Calculations on amorphous Ru70Ta30 (without spin, neighbours within 0.45 Å of the summed covalent radii) with r²SCAN (remark: a learned potential made the glass) yield a mean number of Ru neighbours of Ru of 7.79, a mean number of Ta neighbours of Ru of 4.54, a mean number of Ru neighbours of Ta of 10.60 and a mean number of Ta neighbours of Ta of 3.67.